Within a fit to the RPA's screening (on r2SCAN's bands), KS2Sb (C2/c) is found to have a range-separation parameter μ of 1.19 Å⁻¹.
Within a fit to the RPA's screening (on r2SCAN's bands), F2NbO2Tl (Amm2) is found to have a range-separation parameter μ of 1.29 Å⁻¹.
the manganese tantalum telluride MnTaTe (F-43m) was studied in a fit to the RPA's screening (on r2SCAN's bands), where its range-separation parameter μ equals 1.46 Å⁻¹.
Within a fit to the RPA's screening (on r2SCAN's bands), the lithium zinc aluminum arsenide Li4ZnAlAs3 (Cm) is found to have a range-separation parameter μ of 1.16 Å⁻¹.